{"formula": "CoZr3S6", "sg": "Cm", "xc": "r2SCAN", "volume [Å³ per atom]": 20.6}